Calculated properties

r²SCAN+rVV10 predicts that Bi5Fe2Hf4 (space group P2/m, monoclinic) has a number of electrons in occupied 6p states per Bi atom of 3.4 and a bismuth 6p band centre (filled states only, Fermi level at zero) of -2.68 eV.
r²SCAN gives In5Zr2 (space group P4/mbm, tetragonal) a number of electrons in occupied 4d states per Zr atom of 3.2, a zirconium 4d band centre (filled states only, Fermi level at zero) of -1.59 eV, a number of electrons in occupied 5s states per In atom of 1.1, an indium 5s band centre (filled states only, Fermi level at zero) of -5.59 eV, a number of electrons in occupied 5p states per In atom of 2.0 and an indium 5p band centre (filled states only, Fermi level at zero) of -2.78 eV.
r²SCAN gives TiRuIrPt (space group Pmmm) a number of electrons in occupied 5d states per Pt atom of 8.8 and a platinum 5d band centre (filled states only, Fermi level at zero) of -4.18 eV.
r²SCAN+rVV10 predicts that NbMnTe5 (space group Cmcm, orthorhombic) has a number of electrons in occupied 5p states per Te atom of 4.2 and a tellurium 5p band centre (filled states only, Fermi level at zero) of -3.02 eV.
r²SCAN gives InZrPd2 (space group P6_3/mmc, hexagonal) a number of electrons in occupied 4d states per Pd atom of 9.2, a palladium 4d band centre (filled states only, Fermi level at zero) of -3.49 eV, a number of electrons in occupied 4d states per Zr atom of 2.8, a zirconium 4d band centre (filled states only, Fermi level at zero) of -2.27 eV, a number of electrons in occupied 5s states per In atom of 1.2 and an indium 5s band centre (filled states only, Fermi level at zero) of -6.15 eV.
r²SCAN gives Sr2ZnUS5 (space group Cmc21) a number of electrons in occupied 3d states per Zn atom of 10, a Zn 3d-band center vs. VBM (occupied states) of -7.40 eV, a number of electrons in occupied 6d states per U atom of 2.4, a number of electrons in occupied 5f states per U atom of 2.9, a U 5f-band center vs. VBM (occupied states) of -1.20 eV and a number of electrons in occupied 3p states per S atom of 5.0.
r²SCAN+rVV10 gives Rb2CaCdSb2 (space group Ibam) a number of electrons in occupied 4p states per Rb atom of 6.0, a Rb 4p-band center vs. VBM (occupied states) of -11.75 eV, a number of electrons in occupied 4d states per Cd atom of 10, a Cd 4d-band center vs. VBM (occupied states) of -8.31 eV, a number of electrons in occupied 5s states per Sb atom of 1.8 and a Sb 5s-band center vs. VBM (occupied states) of -8.02 eV.
r²SCAN+rVV10 gives La2(C3H2O6)3·6H2O (space group R32, rhombohedral) a number of electrons in occupied 5d states per La atom of 1.1, a La 5d-band center vs. VBM (occupied states) of -3.94 eV, a number of electrons in occupied 4f states per La atom of 0.2, a La 4f-band center vs. VBM (occupied states) of -2.74 eV, a number of electrons in occupied 1s states per H atom of 0.4 and a H 1s-band center vs. VBM (occupied states) of -7.07 eV.
r²SCAN gives Sn7Rh2Y3 (space group Cmmm, orthorhombic) a number of electrons in occupied 5p states per Sn atom of 2.7 and a tin 5p band centre (filled states only, Fermi level at zero) of -3.23 eV.
r²SCAN gives Rh2La2Sb (space group Immm, orthorhombic) a number of electrons in occupied 5d states per La atom of 2.1, a lanthanum 5d band centre (filled states only, Fermi level at zero) of -2.41 eV, a number of electrons in occupied 4f states per La atom of 0.2, a lanthanum 4f band centre (filled states only, Fermi level at zero) of -1.64 eV, a number of electrons in occupied 4d states per Rh atom of 8.4 and a rhodium 4d band centre (filled states only, Fermi level at zero) of -2.12 eV.
r²SCAN predicts that La2ScHfAs4 (space group P2/m) has a number of electrons in occupied 4s states per As atom of 1.5, an arsenic 4s band centre (filled states only, Fermi level at zero) of -10.86 eV, a number of electrons in occupied 4p states per As atom of 3.8 and an arsenic 4p band centre (filled states only, Fermi level at zero) of -2.89 eV.
r²SCAN gives Sc2ZrAl5 (space group I4/mmm) a number of electrons in occupied 3d states per Sc atom of 2.0, a scandium 3d band centre (filled states only, Fermi level at zero) of -1.60 eV, a number of electrons in occupied 4d states per Zr atom of 3.5, a zirconium 4d band centre (filled states only, Fermi level at zero) of -2.38 eV, a number of electrons in occupied 3p states per Al atom of 2.2 and an aluminum 3p band centre (filled states only, Fermi level at zero) of -3.24 eV.
r²SCAN predicts that Tl2MgCa (space group Fm-3m, cubic) has a number of electrons in occupied 6s states per Tl atom of 1.7, a thallium 6s band centre (filled states only, Fermi level at zero) of -6.54 eV, a number of electrons in occupied 6p states per Tl atom of 2.6 and a thallium 6p band centre (filled states only, Fermi level at zero) of -2.08 eV.
r²SCAN predicts that InPd4Mg3 (space group I4/mmm, tetragonal) has a number of electrons in occupied 4d states per Pd atom of 9.6, a palladium 4d band centre (filled states only, Fermi level at zero) of -3.22 eV, a number of electrons in occupied 5s states per In atom of 1.3, an indium 5s band centre (filled states only, Fermi level at zero) of -6.37 eV, a number of electrons in occupied 5p states per In atom of 2.6 and an indium 5p band centre (filled states only, Fermi level at zero) of -3.32 eV.
r²SCAN predicts that ZnGa3ON3 (space group P1) has a number of electrons in occupied 3d states per Zn atom of 9.9, a Zn 3d-band center vs. VBM (occupied states) of -5.96 eV, a number of electrons in occupied 4s states per Ga atom of 0.7, a Ga 4s-band center vs. VBM (occupied states) of -7.57 eV, a number of electrons in occupied 4p states per Ga atom of 0.9 and a Ga 4p-band center vs. VBM (occupied states) of -4.57 eV.
r²SCAN gives Au3PtCa (space group Cmcm, orthorhombic) a number of electrons in occupied 5d states per Pt atom of 9.2, a platinum 5d band centre (filled states only, Fermi level at zero) of -2.94 eV, a number of electrons in occupied 5d states per Au atom of 9.8 and a gold 5d band centre (filled states only, Fermi level at zero) of -4.45 eV.